Computed values

With HSE06 on r2SCAN geometries, we obtain for an H atom (neighbours Zn at 1.67 Å (which has 4 O); nearest O at 2.22 and 2.55 Å) with the most spin in its sphere at interstitial H (charge 0; as H on metal; nearest metals Zn at 1.7 Å, Zn at 2.3 Å, Ga at 2.9 Å, Ga at 3.2 Å and Ga at 3.3 Å) in amorphous multicomponent oxide with In, Ga and Zn cations in a mole ratio of 3:2:1 (remark: a learned potential made the glass; the structure isn't a minimum in HSE06; this form is never the stable one in HSE06) a net s spin on the atom (in its PAW sphere) of 0.241 electrons.

Calculations on gaseous Te(SMe)2 (name: bis(methanethiolato)tellurium) with ωB97M-V without VV10//ωB97X-D3(BJ) yield a dipole moment of 0.50 D.

Calculations on Si vacancy in Ru2Si in Pnma with RPBE (remark: not checked against measurements; its lowest form is Ru vacancy plus Ru on Si's site) yield a binding energy (positive if they attract) (Ru vacancy and Ru on Si's site) of 0.27 eV.

With HSE06-D3(BJ)//r2SCAN+rVV10 with a CCSD(T) cluster correction, we obtain for the etch step (*O)(*Si)(*SiH)SiF + HF(g) → (*Si)(*SiH)SiF2···*OH (HF adding across the Si-O back bond; O inserted in one of its back bonds) on Si(100)-(2×1), with one H on each dimer atom (1.18 nm² cell) (remark: r2SCAN+rVV10 missed its lab check on barriers) an activation barrier (from the adsorbed state) of 1.33 eV, a transition-state energy (relative to the separated reactants) of 0.99 eV and a reverse barrier of 0.40 eV.